Task: estimate the rev-vdW-DF2//r2SCAN+rVV10 result for the reaction AsH3(g) → AsH2* + H* (dissociative adsorption) at the two atoms of one dimer (bare As and bare As) on clean GaAs(001)(2×4)-β2 (top dimer, 2.55 nm² surface cell) (remark: r2SCAN+rVV10 missed its lab check on barriers; a higher saddle may lie on the way; the adsorbed state is at another site).
Answer: activation energy with respect to the adsorbed reactant 2.00 eV

Task: estimate the optB88-vdW//r2SCAN+rVV10 result for the reaction BCl3 → BCl2* + Cl* (with further changes of bonds, opening one of the surface's Si-Ge bonds) on Si0.5Ge0.5(100)-(2×1), with one Cl on each dimer atom (1.22 nm² cell) (remark: r2SCAN+rVV10 missed its lab check on barriers; one random arrangement of the alloy).
Answer: energy barrier with respect to the adsorbed state 1.68 eV and apparent activation energy relative to the separated reactants 1.33 eV

Task: estimate the rev-vdW-DF2//r2SCAN+rVV10 result for the reaction GeH3Cl(g) → GeH3* + Cl* (dissociative adsorption; the two halves go to facing atoms of two dimer rows) at whichever two nearby dimer atoms give the lowest path (bare Si and bare Si) on clean Si(001)-2×1 (2.36 nm² cell) (remark: r2SCAN+rVV10 missed its lab check on barriers; a state with two lone dangling bonds may have a lower, spin-polarized form; the saddle may be that of another motion).
Answer: activation energy with respect to the adsorbed reactant 0.03 eV, TS energy vs. separated reactants -0.57 eV, reverse barrier height Eb,rev 1.49 eV and overall kinetic barrier (largest cumulative energy climb between any state and a later one) 0.03 eV

Task: estimate the ωB97M-V//r2SCAN+rVV10 result for the reaction O-H* + B2H6 → O-B2H5* + H2 (first ligand exchange) on α-cristobalite SiO2(101) with 4.9 single Si-OH groups per nm² (1.63 nm² simulation cell) (remark: r2SCAN+rVV10 missed its lab check on barriers; a lower path may exist; other bonds change too).
Answer: activation energy with respect to the adsorbed reactant 1.00 eV, TS energy vs. separated reactants 0.69 eV, backward barrier from the adsorbed products 0.71 eV and Ea,overall incl. desorption (largest energy increase from any state to a later one) 1.00 eV

Q: What does rev-vdW-DF2//r2SCAN+rVV10 give for the reaction C (second layer) + Si (top layer) → C (top layer) + Si (second layer) (direct exchange between the top two layers; the two bonded atoms swap places directly, with no adatom or vacancy to help) on Cl-covered Si(001)-2×1, strained by +1.5% in its plane (2.44 nm² simulation cell) (remark: not checked against measurements)?
A: The activation energy Ea is 2.73 eV and the activation energy of the reverse reaction starting from an intermediate is 1.61 eV.

Task: estimate the rev-vdW-DF2//r2SCAN+rVV10 result for the reaction NH2* + butanal → N=C4H8* + H2O on amorphous Si3N4 with 4.3 NH2 and 4.3 NH per nm² (1.16 nm² cell) (remark: r2SCAN+rVV10 missed its lab check on barriers; its edge-sharing tetrahedra may be unusually reactive; one patch of a glass that a learned potential made; the slab has a lower form).
Answer: energy barrier with respect to the adsorbed state 1.41 eV and apparent activation energy relative to the separated reactants 0.78 eV

Task: estimate the RPBE//r2SCAN+rVV10 result for the etch step *MoOCl3 + *Cl → MoOCl4(g) (the Mo is an adatom, and takes Cl from the terrace) on Mo(110) with 5.4×10¹⁴ cm⁻² Cl adsorbed on the terrace (in-plane supercell area: 1.12 nm2) (remark: not checked against measurements; the saddle may be that of another motion).
Answer: energy barrier 0.65 eV, backward barrier from the adsorbed product state -0.03 eV and Ea,overall (largest rise from any state to a later one, incl. desorption) 2.96 eV

Task: estimate the ωB97M-V//r2SCAN+rVV10 result for the reaction O-H* + SiMe3(NMe2) → O-SiMe3* + HNMe2 (first ligand exchange) on hydroxylated α-Al2O3(1-102), with 4.1 terminal OH and 4.1 bridging OH per nm² (1.22 nm² simulation cell) (remark: r2SCAN+rVV10 missed its lab check on barriers; other bonds change too; the saddle may be that of another motion).
Answer: activation energy with respect to the adsorbed reactant 0.13 eV, TS energy vs. separated reactants -0.69 eV, backward barrier from the adsorbed products 0.96 eV and Ea,overall incl. desorption (largest energy increase from any state to a later one) 0.60 eV

Task: estimate the ωB97M-V//r2SCAN+rVV10 result for the reaction SiMe3(OMe) → SiMe3* + OMe* (with further changes of bonds; SiMe3(OMe) = methoxytrimethylsilane) on amorphous HfO2 surface with an OH density of 6.7 nm⁻² (1.19 nm² periodic slab model) (remark: r2SCAN+rVV10 missed its lab check on barriers; a lower path may exist; one patch of a glass that a learned potential made).
Answer: energy barrier with respect to the adsorbed state 1.38 eV and apparent activation energy relative to the separated reactants -0.04 eV

Q: What does rev-vdW-DF2//r2SCAN+rVV10 give for the reaction Mo(PhEt)2 → Mo(PhEt)* + PhEt* (Mo(PhEt)2 = bis(ethylbenzene)molybdenum) on clean (100)-oriented TiN surface (1.16 nm² periodic slab model) (remark: r2SCAN+rVV10 missed its lab check on barriers; from a constrained structure, not a true saddle)?
A: The energy barrier with respect to the adsorbed state is 1.22 eV.

Q: What does rev-vdW-DF2//r2SCAN+rVV10 give for the ligand transfer F* + Hacac → acac* + HF, which hands acac to a top Zr atom (originally bonded to 6 F) on (-111) face of β-ZrF4 (in-plane supercell area: 1.80 nm2) (remark: r2SCAN+rVV10 missed its lab check on barriers; a higher saddle may lie on the way; the barrier may be largely the molecule's release from another site)?
A: The reaction barrier with respect to the adsorbed reactant is 0.99 eV, the ETS relative to the separated reactants is -0.30 eV, the backward barrier from the adsorbed product state is 0.05 eV and the Ea,overall (largest rise from any state to a later one, incl. desorption) is 1.04 eV.

Task: estimate the rev-vdW-DF2//r2SCAN+rVV10 result for the reaction RuCp2 → C10H9Ru* + H* (by C-H scission, on the surface's metal atoms; RuCp2 = bis(cyclopentadienyl)ruthenium) on (2×2) oxygen-covered Ru(0001) surface (¼ ML in threefold hcp sites) (1.01 nm² periodic slab model) (remark: r2SCAN+rVV10 missed its lab check on barriers).
Answer: energy barrier with respect to the adsorbed state 0.37 eV and apparent activation energy relative to the separated reactants -0.51 eV